At the MACE-MPA-0 (machine-learned potential) level, PtPd5Ge2Si in Pm shows a volume of 15.2 Å³/atom.

According to PW91, SrIr2 in Fd-3m has a density of states within about 0.2 eV of the Fermi level of 1.099 states/eV per atom.

According to GGA-PBE, TiTa in Cmmm (+1.2% uniaxial strain along [100]) has a longest distance from Ta to its first shell of neighbours of 2.844 Å and a mean transverse strain of -0.501 %.

At the PET-MAD-S 1.6 (machine-learned potential) level, Ti4Hf4CN7 in Amm2 (at 5 GPa) shows a volume of 10.6 Å³/atom.